First-principles data

At the r2SCAN level, WPt3 (I4/mmm) shows a crystallographic density D$_x$ of 21.02 g/cm³, a mean nearest-neighbour (NN) spacing of 2.749 angstrom, a unit cell dimension a of 3.888 angstrom, a lattice constant c of 8.038 angstrom and an average nearest-neighbor distance at the 12-coordinate W site of 2.781 angstrom. At the r2SCAN level, Pd$_2$Mo (No. 71) shows a volume of 14.9 Å³ per atom. According to r2SCAN, CuCaSi$_3$ (No. 107) has a formation energy per atom of -0.27 eV/atom. At the r²SCAN+rVV10 level, BaSeCl (Immm) (remark: doubtful: it includes the strain energy of another functional's geometry) shows a formation energy per atom of -2.30 eV/atom. According to r²SCAN0, CuBiSeO (No. 129) (under biaxial strain of -0.75% in the (001) plane) has a calculated smallest direct gap of 2.439 eV. According to PBEsol, molybdenum mononitride (MoN) (No. 194) (at 3 GPa) has a density of states N(E) averaged over approximately E$_F$ ± 0.2 eV of 0.375 states/eV per atom. According to optB88-vdW, Pt$_3$Ir$_5$ (No. 123) (at 7.5 GPa) has a density of states N(E) averaged over approximately E$_F$ ± 0.2 eV of 1.316 states/eV per atom. At the PET-OMAD-S (machine-learned potential) level, In$_4$Sr$_3$BaN$_4$ (No. 107) shows a bulk modulus of 60 GPa. At the SCAN level, GaInO$_3$ (No. 36) (remark: doubtful: it includes the strain energy of another functional's geometry) shows a formation energy per atom of -1.90 eV/atom. According to HSE06, In3AlP2Sb2 (P3m1) has a volume of 28.7 Å³ per atom. According to BEEF-vdW, ruthenium tetraoxide (RuO$_4$) (No. 15) (remark: without LO-TO splitting) has an ω$_{max}$(Γ) of 942 cm^-1. At the PET-OMat-S+D3(BJ) (machine-learned potential) level, BeZnTe2 (Pmn21) shows a volume of 24.8 Å³ per atom. At the MACE-MPA-0 (machine-learned potential) level, Au$_3$PdTi$_2$ (No. 99) (at the lattice parameters of Zr$_2$PdAu$_3$) (remark: without LO-TO splitting) shows an ω$_{max}$(Γ) of 199 cm^-1. At the r2SCAN level, AcCsSe$_2$ (No. 194) (at the lattice parameters of CsAcS$_2$) shows an ε(0) of 9.6. According to PBEsol, germanium disulphide (GeS$_2$) (No. 122) (+1.2% uniaxial deformation along [110]) has a calculated band-gap energy of 2.40 eV. Experimentally, unstrained GeS2 (phase not stated) has a band gap of 3.4 eV. At the PBEsol level, CoMoNb$_2$ (No. 123) (+2.4% uniaxial deformation along [001]) shows a density of states N(E) averaged over approximately E$_F$ ± 0.2 eV of 0.918 states/eV per atom, a Fermi-surface average of v$_F$ of 2.862 10⁵ m/s, a spin polarization near the Fermi level of 14.24 %, a largest local spin magnetic moment μ$_{spin}$ of 0.871 μ_B, an energy relative to the unstrained structure of 6.815 meV atom⁻¹ and a σ (uniaxial, tension positive) of 5.760 GPa.